According to r2SCAN on HSE06 geometries, C on O's site next to interstitial Li in monoclinic HfO2 (P21/c) (charge 0, spin 1/2, on the O site with 4 Hf at a mean 2.20 Å, about C1 symmetry, nucleus: O with 4 Hf at 2.12 to 2.28 Å, 2.72 Å from the atom with the most spin) (remark: in a test radical the isotropic part was over 25% off the all-electron value) has a ¹⁷O isotropic hyperfine coupling constant of -14.0 MHz and an electron–nuclear dipolar coupling constant T for ¹⁷O (A∥ = A$_{iso}$ + 2T) of -4.34 MHz.